NaCl-type neptunium nitride(001) surface (4.8 Å film) was studied in DFT (PBEsol), where its magnetic moment per atom equals 1.91 μB/atom.

IrCo4Ni2 in R3m was studied in DFT (PBEsol), where its magnetic moment per atom equals 1.15 μB/atom.

Within DFT (PBEsol), a (010) film of Ni5Si (about 11 Å thick, with Pt for the outermost Ni) is found to have a magnetic moment per atom of 0.11 μB/atom.

MoMnGaC(11-20) surface in P-3m1 (5.9 Å film) was studied in r2SCAN+rVV10, where its magnetic moment per atom equals 0.74 μB/atom.

Within DFT (PBEsol), Pt2Pd2Ni5(100) surface in C2/m (10.4 Å film) is found to have a magnetic moment per atom of 0.56 μB/atom.

CeCoGe3(100) surface in I4mm (8.5 Å film) was studied in optPBE-vdW, where its magnetic moment per atom equals 0.03 μB/atom.

TiAlIr2Co4 in Pmm2 was studied in DFT (PBEsol), where its magnetic moment per atom equals 0.31 μB/atom.

The (001) surface of CoPd2 in I4/mmm (22.2 Å film) was studied in r2SCAN+rVV10, where its magnetic moment per atom equals 0.92 μB/atom.